Calculated properties

| compound | symmetry | method | dNN(Ni–Al) [angstrom] | dNN(Yb–Ni) [angstrom] |
|---|---|---|---|---|
| hexagonal YbNiAl | No. 189 | r²SCAN | 2.53 | 2.83 |